Simulation summary

compound  case  method  average adsorption energy per adsorbate at a coverage of 0.8 nm⁻² (negative if bound) [eV]  average adsorption energy per adsorbate at a coverage of 1.7 nm⁻² (negative if bound) [eV]  average adsorption energy per adsorbate at a coverage of 2.5 nm⁻² (negative if bound) [eV]  average adsorption energy per adsorbate at a coverage of 3.4 nm⁻² (negative if bound) [eV]  average adsorption energy per adsorbate at a coverage of 4.2 nm⁻² (negative if bound) [eV]  average adsorption energy per adsorbate at a coverage of 5.0 nm⁻² (negative if bound) [eV]
C2H4(ads) on Ir(100)  simulation cell of 1.19 nm² in the surface plane  r2SCAN+rVV10//rev-vdW-DF2  -1.92  -1.91  -1.90  -1.89  -1.87  -1.78